Calculated properties

crystal; space group; system; functional; remark; result
MnCo5; No. 189; -; DFT-PBEsol; doubtful; net magnetic moment 0.5 μB per atom
Ga4NP2Bi; No. 160; -; DFT-PBEsol; -; formation energy 0.0 eV per atom
LaPdP; No. 109; -; DFT-r2SCAN; -; formation energy -1.4 eV per atom
InGa2AlSb4; No. 38; -; SCAN; doubtful: it includes the strain energy of another functional's geometry; formation energy -0.2 eV per atom
Pb2HgSnS4; No. 25; -; HSE12; -; calculated band gap 0.0 eV
RbAlC2O6; R-3; -; DFT-PBEsol; -; formation energy -2.0 eV per atom
W3VCN; No. 44; -3% equibiaxial strain in (010); HSE12s; -; "density of states within about 0.2 eV of the Fermi level 0.256 states/eV per atom; energy relative to the unstrained cell 59.13 meV/atom; mean in-plane stress, positive in tension -29.22 GPa"
NaAu2PSe4; No. 23; at 1.5 gigapascals; GW (G₀W₀@r2SCAN); -; calculated band gap 2.0 eV
HgZnSe2; Cm; -; PET-MAD-S 1.6 (machine-learned potential); -; lowest optical phonon at the zone centre (negative if imaginary) 20.55 cm⁻¹
GaHBr; No. 71; -; DFT-PBEsol; doubtful; lattice constant c 16.18 Å
Ga5AlP4As2; No. 156; uniaxial strain ε = -1% along [11-20]; WC; -; "energy relative to the unstrained cell 0.814 meV/atom; uniaxial stress, positive in tension -1.167 GPa"
Y4TiAl5; No. 123; -; DFT-PBEsol; -; "elastic constant C13 65.27 GPa; elastic constant C33 86.07 GPa; elastic constant C44 70.08 GPa; largest spin moment on one atom 0.591 μB; Poisson's ratio (Hill average) 0.290"
Hf3ZnCd2Ga6; No. 12; -; DFT-HSE06; -; formation energy -0.3 eV per atom
LaTiPt2Ge2; No. 164; -; PBEsol+DMFT; -; calculated band gap 0.0 eV
In4Al2AsP5; No. 156; -; DFT (LDA); -; calculated smallest direct gap 0.642 eV
CaFe2SiP; No. 107; -; DFT-r2SCAN; -; "density of states within about 0.4 eV of the Fermi level 0.704 states/eV per atom; highest zone-centre vibration of the computed cell 427.4 cm⁻¹"